First-principles data

formula & space group & system & method & remark & surface energy per unit area [J m-2] \\
\hline
Pd2CaSi2(1 0 0) & I4/mmm, No. 139 & slab thickness = 8.3 Å & PBE+D2 & doubtful: it includes the strain energy of another functional's geometry & 1.6 \\
ordered Mg0.5Cd0.5Se0.75Te0.25(11-20) & P3m1, No. 156 & slab thickness = 6.6 Å & PET-MAD-S 1.6 (machine-learned potential) & - & 0.4 \\
ordered PbS0.5Se0.5(1 1 0) & P4/mmm, No. 123 & slab thickness = 12.0 Å & r2SCAN meta-GGA & - & 0.2 \\
In2Sc3YN6(1 0 0) & C2/m, No. 12 & slab thickness = 14.6 Å & GGA-PBEsol & - & 2.2 \\